Relaxed structures from a DFT study of atomic H adsorbed on Ru(10-15) precovered with 1.2 dmbd per nm²

They can include metastable forms and reference structures, such as a clean host or a free molecule. Learned potentials proposed many of the starting structures, and made any amorphous part.

A slab (C12H21Ru100), relaxed in rev-vdW-DF2 with the first 50 atoms held:
133
Lattice="14.2115 0 0 -6.4626 11.9131 0 0 0 25" pbc="T T F"
Ru 7.378 0.919 6
Ru 6.086 3.301 6
Ru 4.793 5.684 6
Ru 3.501 8.067 6
Ru 2.208 10.449 6
Ru 0.273 0.148 6.134
Ru -1.02 2.53 6.134
Ru -2.312 4.913 6.134
Ru -3.605 7.296 6.134
Ru -4.897 9.678 6.134
Ru 4.793 1.058 6.803
Ru 3.501 3.441 6.803
Ru 2.208 5.824 6.803
Ru 0.916 8.206 6.803
Ru -0.377 10.589 6.803
Ru 11.899 0.287 6.937
Ru 10.607 2.67 6.937
Ru 9.314 5.053 6.937
Ru 8.022 7.435 6.937
Ru 6.729 9.818 6.937
Ru 2.208 1.198 7.607
Ru 0.916 3.581 7.607
Ru -0.377 5.963 7.607
Ru -1.669 8.346 7.607
Ru -2.962 10.729 7.607
Ru 9.314 0.427 7.741
Ru 8.022 2.81 7.741
Ru 6.729 5.192 7.741
Ru 5.437 7.575 7.741
Ru 4.144 9.957 7.741
Ru -0.377 1.338 8.411
Ru -1.669 3.72 8.411
Ru -2.962 6.103 8.411
Ru -4.254 8.485 8.411
Ru -5.547 10.868 8.411
Ru 6.729 0.567 8.544
Ru 5.437 2.949 8.544
Ru 4.144 5.332 8.544
Ru 2.852 7.714 8.544
Ru 1.559 10.097 8.544
Ru 11.25 1.477 9.214
Ru 9.957 3.86 9.214
Ru 8.665 6.242 9.214
Ru 7.372 8.625 9.214
Ru 6.08 11.008 9.214
Ru 4.144 0.706 9.348
Ru 2.852 3.089 9.348
Ru 1.559 5.471 9.348
Ru 0.267 7.854 9.348
Ru -1.026 10.237 9.348
Ru 8.676 1.62 10.016
Ru 7.379 4.006 10.023
Ru 6.088 6.386 10.02
Ru 4.8 8.77 10.014
Ru 3.501 11.146 10.014
Ru 1.566 0.845 10.113
Ru 0.269 3.228 10.111
Ru -1.026 5.612 10.114
Ru -2.308 7.997 10.124
Ru -3.602 10.379 10.117
Ru 6.087 1.758 10.762
Ru 4.789 4.132 10.777
Ru 3.49 6.522 10.79
Ru 2.198 8.903 10.792
Ru 0.903 11.29 10.788
Ru 11.893 3.369 10.931
Ru 10.592 5.742 10.944
Ru 9.291 8.133 10.939
Ru 8.006 10.516 10.941
Ru 13.177 0.977 10.95
Ru 3.479 1.883 11.621
Ru 2.175 4.272 11.613
Ru 0.889 6.645 11.649
Ru 10.583 1.125 11.715
Ru 9.293 3.504 11.724
Ru 7.995 5.876 11.749
Ru -0.402 9.037 11.655
Ru 5.415 10.646 11.732
Ru -1.697 11.433 11.651
Ru 6.703 8.263 11.75
Ru 0.912 2.034 12.319
Ru -0.405 4.404 12.326
Ru -1.714 6.781 12.343
Ru -3.009 9.165 12.341
Ru -4.294 11.552 12.336
Ru 7.971 1.228 12.471
Ru 6.691 3.62 12.463
Ru 5.408 6.019 12.458
Ru 4.09 8.384 12.471
Ru 2.821 10.776 12.467
Ru 12.611 2.191 13.146
Ru 11.319 4.599 13.142
Ru 9.973 6.976 13.087
Ru 8.703 9.362 13.088
Ru 7.435 11.751 13.122
Ru 5.456 1.405 13.288
Ru 4.144 3.794 13.283
Ru 2.876 6.222 13.262
Ru 1.628 8.535 13.256
Ru 0.307 10.991 13.255
H 1.176 9.881 14.376
H 9.773 1.635 14.841
H 10.714 0.157 15.085
C 13.157 1.193 15.077
C 11.918 1.95 15.146
H 2.33 2.37 15.116
C 3.454 4.836 15.135
C 11.968 3.41 15.247
H 9.794 3.711 15.179
C 10.767 4.21 15.178
H 13.044 0.108 15.286
C 4.515 2.564 15.331
C 4.646 4.017 15.335
H 6.822 4.216 15.256
H 3.187 0.851 15.394
C 10.625 1.209 15.393
C 5.675 1.695 15.408
H -0.072 3.708 15.422
H 2.479 4.447 15.444
H 5.942 5.743 15.422
H 3.595 5.903 15.415
H -0.139 1.609 15.502
C 3.177 1.919 15.655
H 6.642 2.134 15.666
C 5.942 4.685 15.725
H -1.046 5.165 15.676
H 10.779 5.154 15.734
C -1.016 4.08 15.843
H 5.509 0.723 15.886
H 10.385 1.24 16.472
H 2.986 2.012 16.74
H 6.077 4.637 16.822
H -1.001 3.897 16.934

A slab (C12H21Ru100), relaxed in rev-vdW-DF2 with the first 50 atoms held:
133
Lattice="14.2115 0 0 -6.4626 11.9131 0 0 0 25" pbc="T T F"
Ru 7.378 0.919 6
Ru 6.086 3.301 6
Ru 4.793 5.684 6
Ru 3.501 8.067 6
Ru 2.208 10.449 6
Ru 0.273 0.148 6.134
Ru -1.02 2.53 6.134
Ru -2.312 4.913 6.134
Ru -3.605 7.296 6.134
Ru -4.897 9.678 6.134
Ru 4.793 1.058 6.803
Ru 3.501 3.441 6.803
Ru 2.208 5.824 6.803
Ru 0.916 8.206 6.803
Ru -0.377 10.589 6.803
Ru 11.899 0.287 6.937
Ru 10.607 2.67 6.937
Ru 9.314 5.053 6.937
Ru 8.022 7.435 6.937
Ru 6.729 9.818 6.937
Ru 2.208 1.198 7.607
Ru 0.916 3.581 7.607
Ru -0.377 5.963 7.607
Ru -1.669 8.346 7.607
Ru -2.962 10.729 7.607
Ru 9.314 0.427 7.741
Ru 8.022 2.81 7.741
Ru 6.729 5.192 7.741
Ru 5.437 7.575 7.741
Ru 4.144 9.957 7.741
Ru -0.377 1.338 8.411
Ru -1.669 3.72 8.411
Ru -2.962 6.103 8.411
Ru -4.254 8.485 8.411
Ru -5.547 10.868 8.411
Ru 6.729 0.567 8.544
Ru 5.437 2.949 8.544
Ru 4.144 5.332 8.544
Ru 2.852 7.714 8.544
Ru 1.559 10.097 8.544
Ru 11.25 1.477 9.214
Ru 9.957 3.86 9.214
Ru 8.665 6.242 9.214
Ru 7.372 8.625 9.214
Ru 6.08 11.008 9.214
Ru 4.144 0.706 9.348
Ru 2.852 3.089 9.348
Ru 1.559 5.471 9.348
Ru 0.267 7.854 9.348
Ru -1.026 10.237 9.348
Ru 8.675 1.62 10.015
Ru 7.379 4.006 10.023
Ru 6.089 6.386 10.02
Ru 4.799 8.769 10.013
Ru 3.503 11.147 10.009
Ru 1.566 0.845 10.113
Ru 0.269 3.228 10.111
Ru -1.028 5.613 10.114
Ru -2.308 7.997 10.125
Ru -3.602 10.377 10.117
Ru 6.086 1.757 10.764
Ru 4.788 4.132 10.777
Ru 3.489 6.521 10.791
Ru 2.201 8.904 10.798
Ru 0.907 11.291 10.794
Ru 11.892 3.369 10.93
Ru 10.593 5.741 10.944
Ru 9.291 8.133 10.939
Ru 8.005 10.516 10.941
Ru 13.177 0.977 10.951
Ru 3.478 1.883 11.622
Ru 2.174 4.273 11.613
Ru 0.888 6.642 11.649
Ru 10.582 1.125 11.713
Ru 9.293 3.503 11.724
Ru 7.994 5.875 11.749
Ru 6.703 8.263 11.75
Ru -0.407 9.034 11.66
Ru 5.417 10.647 11.73
Ru -1.703 11.434 11.652
Ru 0.913 2.034 12.319
Ru -0.405 4.404 12.325
Ru -1.714 6.78 12.345
Ru -3.009 9.164 12.342
Ru -4.293 11.552 12.335
Ru 7.971 1.241 12.468
Ru 6.691 3.619 12.462
Ru 5.407 6.019 12.457
Ru 4.097 8.376 12.47
Ru 2.824 10.776 12.48
Ru 12.611 2.191 13.146
Ru 11.315 4.597 13.142
Ru 9.972 6.975 13.087
Ru 8.702 9.361 13.088
Ru 7.435 11.751 13.122
Ru 1.621 8.539 13.24
Ru 0.304 10.984 13.238
Ru 5.452 1.404 13.289
Ru 4.144 3.795 13.284
Ru 2.877 6.218 13.263
H 1.777 10.21 14.089
H 9.772 1.614 14.83
H 10.724 0.144 15.08
C 13.158 1.2 15.078
C 11.913 1.947 15.142
H 2.334 2.375 15.115
C 3.466 4.835 15.139
C 11.95 3.408 15.245
H 9.774 3.691 15.16
H 6.832 4.203 15.248
C 10.743 4.197 15.17
H 13.054 0.115 15.288
C 4.519 2.56 15.333
C 4.655 4.013 15.335
H 3.183 0.853 15.397
C 10.625 1.196 15.386
C 5.674 1.687 15.411
H -0.094 3.725 15.437
H 5.959 5.734 15.421
H 3.61 5.903 15.414
H -0.141 1.625 15.5
H 2.49 4.449 15.452
C 3.178 1.922 15.655
H 6.644 2.12 15.668
C 5.955 4.674 15.722
H 10.742 5.14 15.73
H -1.083 5.171 15.692
H 5.502 0.715 15.889
C -1.045 4.086 15.853
H 10.382 1.226 16.464
H 2.986 2.017 16.741
H 6.095 4.624 16.818
H -1.035 3.896 16.943

A slab (C12H21Ru100), relaxed in rev-vdW-DF2 with the first 50 atoms held:
133
Lattice="14.2115 0 0 -6.4626 11.9131 0 0 0 25" pbc="T T F"
Ru 7.378 0.919 6
Ru 6.086 3.301 6
Ru 4.793 5.684 6
Ru 3.501 8.067 6
Ru 2.208 10.449 6
Ru 0.273 0.148 6.134
Ru -1.02 2.53 6.134
Ru -2.312 4.913 6.134
Ru -3.605 7.296 6.134
Ru -4.897 9.678 6.134
Ru 4.793 1.058 6.803
Ru 3.501 3.441 6.803
Ru 2.208 5.824 6.803
Ru 0.916 8.206 6.803
Ru -0.377 10.589 6.803
Ru 11.899 0.287 6.937
Ru 10.607 2.67 6.937
Ru 9.314 5.053 6.937
Ru 8.022 7.435 6.937
Ru 6.729 9.818 6.937
Ru 2.208 1.198 7.607
Ru 0.916 3.581 7.607
Ru -0.377 5.963 7.607
Ru -1.669 8.346 7.607
Ru -2.962 10.729 7.607
Ru 9.314 0.427 7.741
Ru 8.022 2.81 7.741
Ru 6.729 5.192 7.741
Ru 5.437 7.575 7.741
Ru 4.144 9.957 7.741
Ru -0.377 1.338 8.411
Ru -1.669 3.72 8.411
Ru -2.962 6.103 8.411
Ru -4.254 8.485 8.411
Ru -5.547 10.868 8.411
Ru 6.729 0.567 8.544
Ru 5.437 2.949 8.544
Ru 4.144 5.332 8.544
Ru 2.852 7.714 8.544
Ru 1.559 10.097 8.544
Ru 11.25 1.477 9.214
Ru 9.957 3.86 9.214
Ru 8.665 6.242 9.214
Ru 7.372 8.625 9.214
Ru 6.08 11.008 9.214
Ru 4.144 0.706 9.348
Ru 2.852 3.089 9.348
Ru 1.559 5.471 9.348
Ru 0.267 7.854 9.348
Ru -1.026 10.237 9.348
Ru 8.673 1.622 10.026
Ru 7.379 4.009 10.017
Ru 6.085 6.389 10.008
Ru 4.797 8.769 10.017
Ru 3.504 11.154 10.023
Ru 1.568 0.848 10.119
Ru 0.272 3.233 10.121
Ru -1.022 5.61 10.118
Ru -2.317 7.993 10.113
Ru -3.607 10.383 10.114
Ru 6.081 1.764 10.764
Ru 4.789 4.138 10.791
Ru 3.493 6.523 10.793
Ru 2.196 8.902 10.793
Ru 0.901 11.294 10.778
Ru 11.875 3.369 10.935
Ru 10.599 5.747 10.934
Ru 8.005 10.5 10.934
Ru 13.175 0.971 10.963
Ru 9.294 8.133 10.954
Ru -0.406 9.024 11.613
Ru -1.694 11.423 11.621
Ru 10.576 1.114 11.735
Ru 3.49 1.878 11.653
Ru 9.296 3.498 11.724
Ru 2.178 4.266 11.66
Ru 8.007 5.878 11.715
Ru 0.89 6.654 11.652
Ru 6.711 8.263 11.73
Ru 5.408 10.64 11.739
Ru 0.88 2.021 12.338
Ru -0.424 4.397 12.345
Ru -1.702 6.791 12.326
Ru -2.973 9.191 12.319
Ru -4.294 11.55 12.337
Ru 7.968 1.254 12.465
Ru 6.67 3.631 12.473
Ru 5.379 6.011 12.47
Ru 4.081 8.393 12.475
Ru 2.82 10.779 12.459
Ru 12.602 2.169 13.122
Ru 11.317 4.59 13.142
Ru 8.732 9.362 13.122
Ru 7.433 11.746 13.123
Ru 4.191 3.834 13.228
Ru 2.897 6.197 13.228
Ru 10.005 6.995 13.151
Ru 5.445 1.423 13.294
Ru 1.615 8.549 13.267
Ru 0.273 10.933 13.287
H 12.915 0.818 14.296
H 7.985 4.913 14.839
H 7.252 6.506 15.073
C 9.411 6.544 15.148
C 9.448 7.995 15.076
C 0.785 9.792 15.139
H -1.894 10.161 15.11
H 9.736 3.801 15.172
C 10.683 4.348 15.171
C 10.663 5.791 15.247
H 8.527 1.057 15.254
H 8.474 8.488 15.281
C 0.735 11.236 15.339
C -0.562 11.902 15.34
C 5.783 1.432 15.42
C 8.086 5.861 15.388
H -2.118 7.451 15.437
H 1.763 9.336 15.411
H 2.889 11.411 15.411
H -2.72 11.696 15.395
H -3.918 8.539 15.502
H -0.065 9.179 15.455
C 8.457 0.062 15.722
H 6.668 2.016 15.687
H 11.483 3.84 15.723
H -1.425 5.839 15.68
C -1.823 11.114 15.655
C -2.32 6.453 15.85
H 4.868 1.807 15.893
H 7.976 5.648 16.468
H -1.851 10.897 16.739
H 8.499 0.2 16.818
H -2.468 6.557 16.941
